ordered Ga$_{0.75}$Al$_{0.25}$Sb (I$\bar{4}$2m); r2SCAN+rVV10; net magnetization: 0.0 μB/atom
FeTi2TaO8 (Cmmm); r2SCAN+U; largest local moment: 4.02 Bohr magnetons; saturation magnetic polarisation J$_{s}$: 0.00 T; min(E$_{non}$-FM) − E$_{FM}$: -8 meV per magnetic atom
GaAlH$_{4}$S$_{2}$BrCl$_{5}$ (P1); r2SCAN+rVV10; incompressibility: 10 GPa
TmSiO (R-3m); r2SCAN with the gap of HSE06, with independent particles; k$_{film}$(365 nm): 1.07; real part of the film's complex refractive index at 365 nm: 3.66
intermetallic LiScPb (F$\bar{4}$3m); HSE06 hybrid DFT; average volume per atom: 26 Å³/atom
palladium sulfide (Pd$_{4}$S) (P$\bar{4}$2$_{1}$c); r2SCAN meta-GGA; imaginary part of the interband dielectric function averaged over 800–2500 nm: 39.7; ⟨σ$_{abs}$⟩/V over the 700–1350 nm band for a small sphere in H₂O: 6.0 μm² per μm³; ⟨σ$_{abs}$⟩/V over the 400–700 nm band for a small sphere in H₂O: 16.4 μm² per μm³
Ru$_{2}$GeTe (Pmc2$_{1}$); r2SCAN+rVV10; average volume per atom: 17 Å³/atom
sodium tin sulfide (Na$_{2}$Sn$_{2}$S$_{3}$) (I2$_{1}$3), (100) surface plane; r2SCAN+rVV10; γ$_{surf}$: 0.5 J m-2
Cu2NiO4 (C2/c); r2SCAN+U; net magnetization: 0.0 μB/atom
HgGe3Si4As2 (P-3m1); r2SCAN+rVV10; incompressibility: 43 GPa
Mg3Sb2 (P-3m1), temperature: 300; Boltzmann equation in r2SCAN; directionally averaged lattice thermal conductivity κ$_{L}$ at 300 K from the r2SCAN phonon BTE: 1.36 W/(m K); r2SCAN BTE phonon thermal conductivity κ$_{ph}$ in the direction of poorest heat conduction at 300 K: 1.34 W/(m K); ratio of maximum to minimum directional lattice thermal conductivity at 300 K from the Boltzmann transport equation with the r2SCAN functional: 1.05; average phonon broadening relative to mode frequency at 300 K from the BTE with the r2SCAN functional: 7.22 %; wave-like tunneling fraction of the lattice thermal conductivity at 300 K from the Boltzmann transport equation with r2SCAN: 11.25 %; vs expt.: thermal conductivity 1.4 W/(m K) (300 K)
GeTeSe (I2$_{1}$2$_{1}$2$_{1}$); r2SCAN+rVV10; formation energy from the elements: -0.2 eV per atom
Be$_{6}$Si$_{4}$CO$_{12}$ (I$\bar{4}$3m); HSE06 hybrid DFT; calculated E$_{gap}$: 7.5 eV
zinc tungsten molybdenum oxide (Zn$_{2}$WMo$_{2}$O$_{8}$) (Cmc2$_{1}$); r2SCAN meta-GGA; incompressibility: 193 GPa
Ba$_{3}$O$_{2}$Te (Pmmn); r2SCAN+rVV10; average volume per atom: 28 Å³/atom
lead platinum sulfide (PbPtS) (P2$_{1}$3), temperature: 600, bands: hse06, carriers: holes, doping: 19; phonons at Γ and the response to a field (r2SCAN+rVV10); total (electronic + ionic) dielectric constant passed to AMSET: 43.1; effective polar phonon energy: 18 meV
SiC (Pnnm); r2SCAN meta-GGA; formation energy from the elements: -0.3 eV per atom; vs expt.: SiC (3C, F-43m): formation enthalpy -64 kJ/mol
BeIBr (Pna2$_{1}$); HSE06+D3; frequency ω of the mode with the highest IR intensity at the HSE06 level: 430 cm^-1; IR intensity of the strongest mode (HSE06): 475 km/mol per formula unit; volume-normalised total infrared band strength at the HSE06 level: 10.97 km/mol per Å³; fraction of the total IR intensity in the strongest line (HSE06): 49 %; frequency of the highest optical mode at Γ calculated with the HSE06 hybrid functional, neglecting LO–TO splitting: 580 cm^-1
lithium manganese nitride (LiMnN$_{2}$) (I$\bar{4}$2d); HSE06 hybrid DFT; calculated E$_{gap}$: 0.3 eV
ordered CdTe$_{0.5}$S$_{0.5}$ (P$\bar{4}$m2), carriers: both; HSE06 hybrid DFT; smallest HSE06 direct gap between the first and second conduction bands near the band edge (up to 5 eV): 1.34 eV; HSE06 hole effective mass along the lightest direction: 0.33 m_0; maximum effective mass of holes over all directions with the HSE06 hybrid functional: 25.29 m_0; assured m*$_{DOS}$,h (HSE06): 0.68 m_0; HSE06 hole complexity factor: 1.6; assured hole complexity factor calculated with the HSE06 hybrid functional: 1.6
Ba2SrC4N2 (P21/c); HSE06 hybrid DFT; calculated E$_{gap}$: 3.0 eV
YAl3N4 (P63mc); r2SCAN meta-GGA; average volume per atom: 12 Å³/atom
iron ruthenium aluminum silicide (Fe$_{3}$Ru$_{3}$Al$_{4}$Si$_{6}$) (P$\bar{4}$n2); r2SCAN meta-GGA; formation energy from the elements: -0.5 eV per atom
SrZn2TiTaN5 (Cc); HSE06, of the electrons alone, at long wavelengths; birefringence δ: 0.093; optical refractive index: 2.319
cadmium manganese oxide (Cd$_{3}$MnO$_{4}$) (Pmn2$_{1}$); r2SCAN+U; incompressibility: 109 GPa
PbLaY$_{3}$Ge$_{3}$O$_{13}$ (P6$_{3}$); r2SCAN meta-GGA; average volume per atom: 14 Å³/atom
ordered In$_{0.5}$Al$_{0.5}$P (I2$_{1}$2$_{1}$2$_{1}$); r2SCAN meta-GGA; formation energy from the elements: -0.6 eV per atom
NiV2O6 (C2/m); r2SCAN+U, with HSE06's ε∞; ε$_{s}$: 13
intermetallic NaAu (Fm$\bar{3}$m); r2SCANh; formation energy from the elements: -0.1 eV per atom
strontium bismuth sulfide (SrBi$_{2}$S$_{4}$) (Pnma), no spin; r2SCAN meta-GGA; calculated E$_{gap}$: 1.6 eV
TbFe4As3 (C2/m); r2SCAN meta-GGA; calculated density: 7.41 g/cc; E$_{compound}$ − E$_{competing}$ phases: 115 meV atom⁻¹; density of states at the Fermi level: 0.36 per eV per atom
NaYVWO$_{6}$ (P2$_{1}$); r2SCAN+U; shear modulus of elasticity: 78 GPa; Young's modulus E: 198 GPa